[DFT (r2SCAN)] melilite-type Ba2FeGe2O7, gallium substituting for germanium (Ga_{Ge}), site fraction 1/8: total magnetic moment per cell = 17 μ_B, highest spin moment of any atom = 3.579 μ_B
[OFR2] WMoS2Se2 in P3m1, Sb substituting for Se (next to 3 Mo), 1 in 8 (remark: doubtful: the moment doesn't fit the electron count, so bands are partly filled on this k-mesh): total magnetic moment per cell = 0.813 μ_B, highest spin moment of any atom = 0.099 μ_B